r2SCAN meta-GGA predicts that PtSnSe in Pca2$_{1}$, no. 29 (remark: signs depend on the cell's orientation) has a piezoelectric stress constant (e$_{15}$) of -0.19 C/m², a piezoelectric stress constant (e$_{24}$) of -0.04 C/m², a piezoelectric stress constant (e$_{31}$) of -0.24 C/m², a piezoelectric stress constant (e$_{32}$) of 0.13 C/m² and a piezoelectric stress constant (e$_{33}$) of 0.11 C/m².

r2SCAN meta-GGA gives CaBi$_{2}$SnO$_{6}$ in R3, no. 146 (remark: signs depend on the cell's orientation) a piezoelectric stress constant (e$_{11}$) of -1.19 C/m², a piezoelectric stress constant (e$_{14}$) of -1.23 C/m², a piezoelectric stress constant (e$_{15}$) of -2.26 C/m², a piezoelectric stress constant (e$_{22}$) of -2.14 C/m², a piezoelectric stress constant (e$_{31}$) of -2.72 C/m² and a piezoelectric stress constant (e$_{33}$) of -2.17 C/m².

r2SCAN meta-GGA gives SmZrF$_{7}$ in P2$_{1}$, no. 4 (remark: signs depend on the cell's orientation) a piezoelectric stress constant (e$_{14}$) of -0.04 C/m², a piezoelectric stress constant (e$_{16}$) of 0.23 C/m², a piezoelectric stress constant (e$_{21}$) of 0.12 C/m², a piezoelectric stress constant (e$_{22}$) of 0.17 C/m², a piezoelectric stress constant (e$_{23}$) of 0.03 C/m² and a piezoelectric stress constant (e$_{25}$) of -0.05 C/m².

r2SCAN meta-GGA predicts that Y$_{3}$WO$_{6}$(BO$_{3}$) in P6$_{3}$, no. 173 (remark: signs depend on the cell's orientation) has a piezoelectric stress constant (e$_{14}$) of -0.28 C/m², a piezoelectric stress constant (e$_{15}$) of 0.64 C/m², a piezoelectric stress constant (e$_{31}$) of 0.23 C/m² and a piezoelectric stress constant (e$_{33}$) of 0.38 C/m².